formula  case  functional  distance from the Pt atom to its nearest neighbour, Si (charge -3) [Å]
zircon (ZrSiO₄)  platinum in an interstitial position  DD-RSH-CAM  2.22